DFT results

| compound | symmetry | system | method | remark | axial ⁹¹Zr hyperfine coupling b (A∥ = a + 2b) [MHz] |
|---|---|---|---|---|---|
| monoclinic ZrO2 | P21/c | Cu on Zr's site, charge +2, spin 3/2, about C1 symmetry, nucleus: Zr with 7 O at 2.04 to 2.36 Å, 2.36 Å from the atom with the most spin | DFT-HSE06 | hardly checked against measurements for such a metal; a lower, rearranged state exists; the ground state is unsure; the isotropic part lacks core polarization | -0.20 |